triclinic NaAg2BiBr3Cl3 (P1, no. 1)
functional: DFT (LDA)
enthalpy of mixing ΔH_mix from the R3 end members NaAg2BiBr6 and NaAg2BiCl6: 4.962 meV per atom

tetragonal CsAuC2 (P4_2/mmc, no. 131)
functional: DFT (LDA)
CBM effective mass: 0.35 m_0